Computed values

monoclinic BaBiO3 in C2/m, under biaxial strain of +2% in the (100) plane by r2SCAN+D4 -> strain-induced change in total energy 9.833 meV atom⁻¹, mean in-plane stress σ∥ (positive = tensile) 4.877 GPa
hexagonal ordered Si0.25Ge0.75 in P-6m2, uniaxial strain ε = +2% along [1-100] by DFT (PBEsol) -> strain-induced change in total energy 3.725 meV atom⁻¹, uniaxial stress (tension positive) 2.635 GPa
Bi3SbTe6, sheet, +0.8% biaxial strain in its plane by DFT (r2SCAN) -> strain-induced change in total energy 0.941 meV atom⁻¹, mean in-plane 2D stress (positive = tensile) 0.579 N/m
alpha-Si3N4, under biaxial strain of -1.5% in the (11-20) plane by GFN1-xTB (tight binding) -> strain-induced change in total energy 5.532 meV atom⁻¹, mean in-plane stress σ∥ (positive = tensile) -5.250 GPa
Pb2CaTa3O9 in P4/mmm, +1% biaxial strain in the (001) plane by PET-MAD-S 1.6 (machine-learned potential) -> strain-induced change in total energy 3.238 meV atom⁻¹, mean in-plane stress σ∥ (positive = tensile) 3.888 GPa
orthorhombic SnPb3Se4 in Cmmm, under biaxial strain of +0.75% in the (001) plane by CHGNet 0.3.0 (machine-learned potential) -> strain-induced change in total energy 0.244 meV atom⁻¹, mean in-plane stress σ∥ (positive = tensile) 0.188 GPa
orthorhombic ordered Mg1.5Cd0.5NI in Cmm2, uniaxial strain ε = +2.4% along [010] by PBE+D3 -> strain-induced change in total energy 4.036 meV atom⁻¹, uniaxial stress (tension positive) 2.332 GPa
Sc2Se2Te in R3m, -1.5% biaxial strain in the (0001) plane, other dimensions held by PBE+D3(BJ) -> strain-induced change in total energy 4.326 meV atom⁻¹, mean in-plane stress σ∥ (positive = tensile) -1.690 GPa
Fe5Ni in R-3m, -1.6% biaxial strain in the (11-20) plane by MACE-MPA-0 (machine-learned potential) -> strain-induced change in total energy 0.689 meV atom⁻¹, mean in-plane stress σ∥ (positive = tensile) -0.647 GPa
monoclinic ordered Sn0.25Ge0.75Se in C2/m, under biaxial strain of -1% in the (001) plane by DFT (r2SCAN) -> strain-induced change in total energy 1.961 meV atom⁻¹, mean in-plane stress σ∥ (positive = tensile) -1.271 GPa
Ba2ZrTiO6 in Pmm2, +3% biaxial strain in the (001) plane, other dimensions held by DFT (PBE) -> strain-induced change in total energy 25.57 meV atom⁻¹, mean in-plane stress σ∥ (positive = tensile) 9.130 GPa
rhombohedral PbSiF6 in R-3, under biaxial strain of +0.5% in the (10-10) plane by DFT (LDA) -> strain-induced change in total energy 0.044 meV atom⁻¹, mean in-plane stress σ∥ (positive = tensile) 0.279 GPa
Sc2SeTe2, free-standing 2D crystal, in-plane uniaxial ε = +3%, ⊥ shortest lattice translation by PET-MAD-S 1.6 (machine-learned potential) -> strain-induced change in total energy 5.544 meV atom⁻¹, σ2D (uniaxial, tensile positive) 2.020 N/m
B2 TiZn in Pm-3m, under biaxial strain of +1.6% in the (001) plane by PET-MAD-S 1.6 (machine-learned potential) -> strain-induced change in total energy 1.070 meV atom⁻¹, mean in-plane stress σ∥ (positive = tensile) 0.795 GPa
demicheleite-(Cl) (BiSCl) in Pnma, +3% uniaxial strain along [010], other dimensions held by PBE+D3(BJ) -> strain-induced change in total energy 3.960 meV atom⁻¹, uniaxial stress (tension positive) 1.950 GPa
trigonal ordered Ga0.5Al0.5As0.5Sb0.5 in P3m1, under biaxial strain of +0.8% in the (0001) plane by DFT (LDA) -> strain-induced change in total energy 1.484 meV atom⁻¹, mean in-plane stress σ∥ (positive = tensile) 1.170 GPa
monoclinic BaZnOSe in Pm, (001) in-plane biaxial strain of +3%, no out-of-plane cell relaxation by DFT (PBE) (remark: doubtful) -> strain-induced change in total energy 11.26 meV atom⁻¹
CuAu-ordered GaSb0.5As0.5, under biaxial strain of +0.8% in the (100) plane by optB88-vdW -> strain-induced change in total energy 1.156 meV atom⁻¹, mean in-plane stress σ∥ (positive = tensile) 0.862 GPa
hexagonal ordered W0.5Mo0.5Se2 in P-6m2, uniaxial strain ε = -2.25% along [0001] by PBE+D3(BJ) -> strain-induced change in total energy 2.511 meV atom⁻¹, uniaxial stress (tension positive) -1.797 GPa
trigonal Se in P3_221, under biaxial strain of -1.6% in the (10-10) plane by vdW-DF-cx -> strain-induced change in total energy 2.727 meV atom⁻¹, mean in-plane stress σ∥ (positive = tensile) -1.078 GPa
monoclinic Fe2BSb in P2_1, under biaxial strain of +1.5% in the (001) plane by MACE-MPA-0 (machine-learned potential) -> strain-induced change in total energy 2.980 meV atom⁻¹, mean in-plane stress σ∥ (positive = tensile) 2.270 GPa
HfMoN2 in P-3m1, +1.6% biaxial strain in the (10-10) plane, other dimensions held by DFT (r2SCAN) -> strain-induced change in total energy 13.25 meV atom⁻¹, mean in-plane stress σ∥ (positive = tensile) 11.70 GPa
rhombohedral ordered In0.2Ga0.8P0.8Sb0.2 in R3m, uniaxial strain ε = -0.5% along [0001] by DFT (PBEsol) -> strain-induced change in total energy 0.261 meV atom⁻¹, uniaxial stress (tension positive) -0.658 GPa
monoclinic GeSi2 in Cm, uniaxial strain ε = -2% along [100] by DFT (PBEsol) -> strain-induced change in total energy 3.746 meV atom⁻¹, uniaxial stress (tension positive) -2.836 GPa